Calculated properties

Q: What does r²SCAN give for interstitial Pt in rutile GeO2 (P42/mnm)?
A: The Q_Bader(Pt), q = +4 is 1.53 e, the Q_Bader(Pt), q = +3 is 1.17 e, the Q_Bader(Pt), q = +2 is 0.94 e, the Q_Bader(Pt), q = +1 is 0.60 e and the Q_Bader(Pt), q = 0 is 0.16 e.